optB86b-vdW on r2SCAN geometries run on tungsten carbide [P-6m2], dissolved Ca, rich limits from the elemental reference phases or the onset of spontaneous vacancy formation, neglecting secondary compound phases (remark: the same calculation in r2SCAN missed its lab check; may not be converged with the cell's size; this route is in doubt) finished: equilibrium activation energy of diffusion by W vacancies, from its most stable site (W-rich) = 9.45 eV, equilibrium activation energy of diffusion by W vacancies, from its most stable site (C-rich) = 8.96 eV